Calculated properties

HSE06 run on intermetallic Fe3PtNi8 in P2/m, point defect Pt_Ni^× (site 5 of 5), 24-atom cell, from the pure elements (remark: doubtful: it includes the strain energy of another functional's geometry) finished: formation energy = 0.18 eV